Calculated properties

splitting of RuH2(PF3)4* into RuH2(PF3)3* and PF3* on the (0001) face of ruthenium with preadsorbed oxygen at 7.5 × 10¹⁴ cm⁻², 1.59 nm² cell by harmonic transition-state theory on rev-vdW-DF2 (remark: this method missed its lab check on clean surfaces' barriers; an earlier saddle may be higher; may be too fast, as any rise to the separated fragments isn't counted; further bonds break past the saddle) -> log10 of the reaction probability per collision from the gas (300 °C, if the layer doesn't block it) -0.4
reaction HfF4* + SiCl3* → HfF3* + SiCl3F* on Si-terminated HfSi(210) (axes b < c < a) by rev-vdW-DF2 (remark: this method puts whole depositions too far uphill) -> reaction energy (each species adsorbed separately) 2.23 eV
H at an interstitial site in amorphous InGaZnO4 formed by cooling at 3 K/ps, mean over samples, Fermi level at the conduction band minimum, against ½H2 by HSE06 (relaxed in HSE06) (remark: a learned potential made the glass; the activation energy is too high, to judge by measurements) -> lowest formation energy plus long-range migration barrier (charge +1) 0.33 eV
HCl attack on an Al(OH)2(H2O)-OAl(OH)2(H2O) cluster representing Al2O3 with Al–O bond rupture in aqueous medium, 3 further explicit waters, etchant at 1 mol/L, its parts already together, a path on which the metal first binds the new group by DLPNO-CCSD(T)/CBS//B3LYP-D4 plus ωB97M-V/SMD solvation (remark: this method missed its lab check; the vibrations don't confirm a saddle; includes the metal's uptake of water; the metal may hold too few waters; forms with a further bridge, which can be much lower, were left out) -> Gibbs energy of the second transition state relative to the separated reactants (Al-O breaks, 25 °C) -3.8 kJ/mol
h-BN (space group P63/mmc), Al on B's site next to N on B's site, at the measured lattice, charge +1, spin 1/2, about C1 symmetry, nucleus: N with 3 B at 1.42 to 1.45 Å, 2.89 Å from the atom with the most spin by HSE06 hybrid DFT -> net p spin on the atom (in its PAW sphere) 0.021 electrons
amorphous Al2O3 with 2.7 oxygen atoms per nm² of its clean surface exchanged for bromine at 2 Br per O, 1.11 nm² cell by rev-vdW-DF2//r2SCAN+rVV10 (remark: a rebuilt layer, which a real surface needn't reach; one patch of a glass that a learned potential made) -> shift of the vacuum level from the unmodified surface (against the potential deep in the slab) 0.57 eV
ferroelectric orthorhombic HfO2, nearest-neighbor N_{O}–Sc_{Hf} pair, charge +1, spin 1/2, on the O site with 3 Hf at a mean 2.10 Å, about C1 symmetry, nucleus: Hf with 7 O at 2.05 to 2.41 Å, 3.22 Å from the atom with the most spin by HSE06 hybrid DFT (remark: the electron may be partly the host's own; the isotropic part lacks core polarization) -> isotropic ¹⁷⁷Hf hyperfine coupling a 18.8 MHz, axial ¹⁷⁷Hf hyperfine coupling b (A∥ = a + 2b) 1.92 MHz
alpha-GaN, nearest-neighbor Zn_{Ga}–H_{i} pair, in its lowest form at each charge by DD-r2SCAN (remark: not checked against measurements) -> lowest principal value of the elastic dipole (positive if it expands the crystal) (charge 0) 7.5 eV, middle principal value of the elastic dipole (positive if it expands the crystal) (charge 0) 7.5 eV, highest principal value of the elastic dipole (positive if it expands the crystal) (charge 0) 11.5 eV
gaseous SbCl2(NEt2), name: dichloro(diethylamido)antimony by PBE0-D3(BJ)//ωB97X-D3(BJ) (remark: not checked against measurements; the ion is at best metastable) -> adiabatic ionization energy 7.79 eV
Pt2Al3 (space group P-3m1), free-standing 1.04 nm thick (0001) film, 10 atomic layers, both faces Al-terminated and cut 0.97 Å above the next Pt layer, 300 K, current along [1-100] by PBEsol on rescaled r2SCAN geometries (remark: not checked against measurements) -> ballistic conductance per width 6.03 G₀/nm, ballistic conductance per cross-sectional area 0.451 ×10¹⁵ S/m², ratio to the bulk's ballistic conductance per area 0.927, ratio to the bulk's conductivity (at the same constant relaxation time) 0.931
monoclinic ZrO2 (space group P21/c), Ge on Zr's site next to La on Zr's site, charge 0, spin 1/2, about C1 symmetry, nucleus: O with 3 Zr at 2.06 to 2.14 Å, 2.7 Å from the atom with the most spin by PBEsol on HSE06 geometries (remark: a lower, rearranged state exists) -> isotropic ¹⁷O hyperfine coupling a -3.58 MHz, axial ¹⁷O hyperfine coupling b (A∥ = a + 2b) -5.02 MHz, quadrupole coupling eQVzz/h of ¹⁷O -0.37 MHz, net spin on the atom (in its Voronoi cell) 0.031 electrons
amorphous In-Zn mixed oxide with a molar In-to-Zn ratio of 1:2, H atom (neighbours Zn at 1.72 Å (which has 4 O), Zn at 1.87 Å (3 O); nearest O at 2.65 and 2.66 Å) at an O vacancy with one H 2.9 Å away (charge -1; as H on metal; the missing O was bonded to 4 Zn; the metals nearest to the vacant site are Zn at 1.5 Å, Zn at 1.6 Å, Zn at 1.8 Å, Zn at 2.3 Å and Zn at 3.2 Å) by HSE06 on r2SCAN geometries (remark: such values missed their lab check, which had only other elements; a learned potential made the glass; it may ionize in a larger cell; metals trap two of the electrons, and in HSE06 such forms are almost never as stable as charge +1) -> quadrupole coupling C_Q of ²H 0.045 MHz, field-gradient asymmetry η 0.36
reaction Rh(hfac)(CO)2* → Rh(CF3C(O)CC(CF3)O)(CO)2* + H* on Rh(111) precovered with 10.2 Si per nm², 1.57 nm² cell, hfac: hexafluoroacetylacetonate by r2SCAN+rVV10//rev-vdW-DF2 (remark: the same calculation in rev-vdW-DF2 missed its lab check on clean surfaces' barriers; the barrier may be too high, as the path starts above the reactants' lowest state; the surface itself rearranges; the slab's lower magnetic state isn't used; it binds differently on the clean surface) -> energy of the transition state less that on the clean surface, both relative to the gas -0.30 eV
SiHBr* → SiBr* + H* on Si-terminated ZrSi2(021) (c < a < b) by RPBE//rev-vdW-DF2 -> activation barrier from the adsorbed reactant 0.29 eV
NiCl2(10-14) plus one NiCl2 unit, reaction Ni(DME)* + 2 Cl* → NiCl2(DME)(g) (DME = 1,2-dimethoxyethane) at the added Ni atom (originally bonded to 4 Cl), 1.44 nm² cell by rev-vdW-DF2//r2SCAN+rVV10 (remark: not checked against measurements) -> desorption energy of the etch product 1.53 eV
reaction Ni(CH2CHCH)(Cp)* → Ni(Cp)* + CH2CHCH* on Ni/Si-terminated NiSi(010) (axes b < a < c) by optB88-vdW//rev-vdW-DF2 (remark: this method puts whole depositions too far uphill; an adsorbate's ring lies on the surface, and has nearly left its metal) -> reaction energy (each species adsorbed separately) -0.82 eV